Calculated properties

## Zn<sub>5</sub>S<sub>2</sub>Se<sub>3</sub> (Imm2, orthorhombic), -1.2% [010] uniaxial strain
GGA-PBEsol results
volume per atom: 20.9 Å3/atom